First-principles data

Formula, Space group, System, Theory, Result, measured
75R-SiC, R3m, -, B3LYP, computed smallest direct gap 4.781 eV, "SiC (cubic, F-43m): smallest direct gap = 6.0 eV (300 K)"
Cs2CuRhF6, Fm-3m, -, hybrid DFT (HSE06), computed smallest direct gap 2.663 eV; median energy of the optical transitions 12.33 eV, -
Ni2In-type strontium fluoride, -, at 6 GPa, hybrid DFT (HSE06), computed smallest direct gap 8.635 eV; median energy of the optical transitions 17.13 eV, -
chalcopyrite cadmium tin phosphide, I-42d, -1.5% equibiaxial strain in (001), HSEsol, computed smallest direct gap 1.198 eV, "unstrained CdSnP2 (chalcopyrite, I-42d): band gap = 1.17 eV (direct, lowest interband transition A)"
C4HClN2S2, P21/c, at 1.5 GPa, r2SCAN+D3(BJ), computed smallest direct gap 1.626 eV, -
alpha-tungsten trioxide, P4/ncc, "ε_[001] = -0.75%, uniaxial", TPSSh, computed smallest direct gap 1.769 eV; median energy of the optical transitions 5.319 eV, "unstrained WO3 (P21/c): smallest direct gap = 3.5 eV (direct optical gap, photoelectrochemical)"
NaGaO2 (sodium gallate), R-3m, cell parameters taken from AgGaO2, DFT (PBEsol), computed smallest direct gap 1.480 eV, -
SeO2 (selenium dioxide), P212121, -, B1WC, computed smallest direct gap 4.826 eV, -
Lu6WO12, R-3, -, PBE0-1/3, computed smallest direct gap 5.850 eV, -
Li2SnF6 (lithium hexafluorostannate), P321, +2% equibiaxial strain in (10-10), evGW0@r2SCAN, computed smallest direct gap 10.70 eV, -
Ca2AlBiO6, I4/m, -, DFT (r2SCAN), computed smallest direct gap 1.911 eV, -
CdZn2STe2, C222, -2% equibiaxial strain in (001), hybrid DFT (HSE06), "computed smallest direct gap 0.770 eV; energy relative to the unstrained cell 5.496 meV/atom; mean in-plane stress, positive in tension -1.817 GPa", -